## Ga3BP3Sb [Amm2]
DFT-PBEsol results
lowest Γ-point phonon frequency excluding acoustic modes (imaginary reported as negative): 74.45 cm⁻¹

## trigonal ordered HfS0.5SeTe0.5 [P3m1, #156]
r2SCAN+rVV10 results
remark: doubtful: it includes the strain energy of another functional's geometry
E_form: -1.48 eV atom⁻¹